Simulation summary

* indium gallium nitride In₂GaN₃ [I-4m2, tetragonal]: DFT-PBEsol density 6.736 g/cm^3, nearest-neighbor distance averaged over all atoms 2.063 Å, lattice constant a 3.398 Å, c-axis length 14.58 Å, mean distance d_avg of the 4 nearest atoms from the N site 2.091 Å